First-principles data

[LDA] KNaZn2Sb2 (P-3m1): formation energy = -0.3 eV/atom
[HSE06] Rb3NaAuICl2 (Pm), applied [100]–[010] shear of +0.75% (remark: doubtful: the cell may not be fully relaxed): energy relative to the unstrained cell = 0.006 meV/atom, shear stress = 0.023 GPa
[r²SCAN+rVV10] HgCPN (P21/m): density = 5.341 g/cm³, mean distance to the nearest neighbour = 1.632 Å, lattice constant a = 4.077 Å, lattice constant b = 7.049 Å, lattice constant c = 5.898 Å, β of the conventional cell = 109.1 °
[HSE12s] YAgCuIn (Imm2): density of states within about 0.4 eV of the Fermi level = 0.282 states/eV per atom
[PET-MAD-S 1.6 (machine-learned potential)] La2Pt4Zn3Ag (C222): transverse speed of sound in a polycrystal = 1.429 km/s, elastic Debye temperature = 178.2 K
[r2SCAN] Hf4SnPN2 (P-6m2): density of states within about 0.2 eV of the Fermi level = 0.272 states/eV per atom
[HSE06] SrCaPtAu (F-43m): formation energy = -0.7 eV/atom
[DD-r²SCANH] SrNbSbO6 (Cm), on the lattice of BaNbSbO6: computed band gap = 5.8 eV
[PET-OMAD-S (machine-learned potential)] Ta3W4Mo (Pmm2): shear modulus (Hill average) = 98.53 GPa, Young's modulus (Hill average) = 261.2 GPa, Poisson's ratio (Hill average) = 0.326, longitudinal speed of sound in a polycrystal = 4.709 km/s, transverse speed of sound in a polycrystal = 2.395 km/s, elastic Debye temperature = 313.2 K
[PET-OMat-S+D3(BJ) (machine-learned potential)] wurtzite MgSe (remark: without LO-TO splitting): highest zone-center phonon = 297 cm-1
[HSE06] CuAgGa2Se4 (I-4): energy of mixing from CuGaSe2 and AgGaSe2 in the I-42d structure = 9.627 meV/atom
[optPBE-vdW] LaRuCoB2 (I-4m2): volume = 15 Å³/atom
[optB88-vdW] Mg3Y2Sc (P4/mmm): computed band gap = 0.0 eV
[r2SCAN] MgSnO3 (Pnma), keeping the CdSnO3 lattice: lowest optical phonon at the zone centre (negative if imaginary) = -118.8 cm⁻¹
[MACE-MPA-0 (machine-learned potential)] YTi2Al4 (I4/mmm): shear modulus (Hill average) = 55.51 GPa, Young's modulus (Hill average) = 137.6 GPa, elastic constant C11 = 148.3 GPa, elastic constant C12 = 69.46 GPa, elastic constant C13 = 53.08 GPa, elastic constant C33 = 145.7 GPa
[LDA] TaRh (P4/nmm): density of states within about 0.2 eV of the Fermi level = 0.800 states/eV per atom, mean Fermi velocity = 3.575 10⁵ m/s
[DD-r²SCANH+SOC] Li3H3I2ClBr3 (Cm), -0.5% biaxial strain in the (001) plane: computed band gap = 6.5 eV
[OFR2] TiSiC2 (P3m1), uniaxial strain ∥ [0001]: -2%: volume = 12 Å³/atom
[optB88-vdW] Sn2Ge9Si (P3m1): volume = 26 Å³/atom
[WC] Ca4SeSF4 (Cmmm): formation energy = -3.4 eV/atom
[r2SCAN] Hf2Ti2CN3 (Pmm2): formation energy = -1.7 eV/atom
[PBEsol] Ga3AlN3As (P3m1), applied [1-100]–[11-20] shear of +2.4%: density of states within about 0.2 eV of the Fermi level = 0.139 states/eV per atom, energy relative to the unstrained cell = 2.081 meV/atom, shear stress = 1.965 GPa
[LDA] CoGeSi (F-43m): lowest optical phonon at the zone centre (negative if imaginary) = 245.6 cm⁻¹
[revTPSS] LaIn4AgS8 (R3m): computed band gap = 0.2 eV
[GAM] MgHg4SeTe4 (R3m): volume = 37 Å³/atom
[PBEsol] ordered Mg0.25Hg0.75S (C2/m): hole mass (harmonic mean over directions) = 0.415 m_e
[optB88-vdW] PtCd (P4/nmm): computed band gap = 0.0 eV
[r²SCAN+D3(BJ)] Ag2CuPS4 (I-4): formation energy = -0.3 eV/atom
[PBEsol] NiRhF6 (R-3), (0001) biaxial strain, ε = -2.4%: magnetic moment = 0.4 μB/atom
[r2SCAN] W3Ti (Fm-3m): resistivity at 300 K = 8 μΩ cm
[HSE06] ordered In0.6Al0.4As (R3m): lattice constant a = 4.196 Å, lattice constant c = 51.52 Å, density = 4.902 g/cm³, mean distance to the nearest neighbour = 2.539 Å, shortest distance from As to its first shell of neighbours = 2.451 Å, longest distance from As to its first shell of neighbours = 2.649 Å
[PBEsol] ordered ZnS0.5Te0.5 (R3m), (10-10) biaxial strain, ε = +3%: energy relative to the unstrained cell = 12.58 meV/atom, mean in-plane stress, positive in tension = 3.084 GPa